Simulation summary

BaRuN (P4$_2$/mmc, no. 131) by HSE -> DOS near E$_F$ (about ±0.2 eV) 0.360 states/eV per atom
AgCu (Pm-3m) by optB88-vdW (remark: without LO-TO splitting) -> ω$_{max}$(Γ) 195 1/cm
Sc$_2$HfTe$_4$ (Cmmm, no. 65) by AM05 -> DOS near E$_F$ (about ±0.2 eV) 0.602 states/eV per atom
zinc blende indium monoantimonide, +3.6% uniaxial strain along [110] by PET-MAD-S 1.6 (machine-learned potential) -> E$_{strain}$ 7.540 meV/atom, σ (uniaxial, tension positive) 1.942 GPa
CuAl$_5$ (P$\bar{6}$2m, no. 189) by HISS -> mean atomic volume 15 Å³/atom
magnesium monosulfide (MgS) (R3m, no. 160) by evGW@r2SCAN -> theoretical band gap 5.9 eV
Al$_3$NAs$_2$ (I$\bar{4}$m2, no. 119), +0.75% uniaxial strain along [110] by AM05 -> mean atomic volume 18 Å³/atom
In3AlSb3As (Cm) by HSE -> average nearest-neighbor distance around In (CN = 4) 2.783 Å